Calculated properties

At the DFT (r2SCAN) level, LaRbSSe (R3m) (on the lattice of CsLaSSe) shows a mean nearest-neighbour distance of 3.137 Å and an average distance from the Rb site to its 6 nearest neighbors of 3.576 Å. According to DFT (r2SCAN), HfGeN2O (I4mm) (on the lattice of HfZrN2O) has a mean nearest-neighbour distance of 1.985 Å and an average distance from the Ge site to its 5 nearest neighbors of 2.074 Å. At the rev-vdW-DF2 level, SbSeBr (P3m1) (on the lattice of SbSeCl) shows a mean nearest-neighbour distance of 2.855 Å and an average distance from the Br site to its 3 nearest neighbors of 3.007 Å. At the DFT (r2SCAN) level, Mg5ZnO6 (P4/mmm) (+3% biaxial strain in the (001) plane, other dimensions held) shows a mean nearest-neighbour distance of 2.099 Å, a shortest Zn–X distance (X in the first shell) of 2.128 Å and a longest Zn–neighbour distance in the first coordination sphere of 2.169 Å. At the DFT (r2SCAN) level, Ga2Pd2Lu (I4/mmm) (on the lattice of LuPd2Si2) shows a mean nearest-neighbour distance of 2.520 Å and an average distance from the Ga site to its 5 nearest neighbors of 2.409 Å. At the DFT (r2SCAN) level, InGa2BP4 (R3m) (on the lattice of InGa2BAs4) shows a mean nearest-neighbour distance of 2.325 Å and a first-shell ⟨d⟩ at the P site of 2.403 Å. According to DFT (r2SCAN), Rh3Cu (I4/mmm) (on the lattice of IrRh3) has a mean nearest-neighbour distance of 2.693 Å and an average distance from the Cu site to its 12 nearest neighbors of 2.694 Å. According to DFT (r2SCAN), Mg3ZnO4 (P3m1) (+1.5% biaxial strain in the (0001) plane, other dimensions held) has a mean nearest-neighbour distance of 1.989 Å, a shortest O–X distance (X in the first shell) of 1.982 Å and a longest O–neighbour distance in the first coordination sphere of 2.003 Å. At the hybrid DFT (HSE06) level, c-Zr3N4 (I-43d) (+2% biaxial strain in the (001) plane, other dimensions held) shows a mean nearest-neighbour distance of 2.193 Å, a shortest N–X distance (X in the first shell) of 2.189 Å and a longest N–neighbour distance in the first coordination sphere of 2.738 Å. According to HSE06+D3, ZnAsS3 (C2/m) (+1.5% biaxial strain in the (001) plane, other dimensions held) has a mean nearest-neighbour distance of 2.242 Å, a shortest Zn–X distance (X in the first shell) of 2.581 Å and a longest Zn–neighbour distance in the first coordination sphere of 2.604 Å. At the DFT (r2SCAN) level, PtSrH4 (Immm) (on the lattice of CaPtH4) shows a mean nearest-neighbour distance of 1.790 Å and an average distance from the Sr site to its 12 nearest neighbors of 2.583 Å. According to r²SCAN+rVV10, Sn3GeS4 (Pm) (on the lattice of Sn3GeSe4) has a mean nearest-neighbour distance of 2.558 Å and an average distance from the S site to its 3 nearest neighbors of 2.613 Å.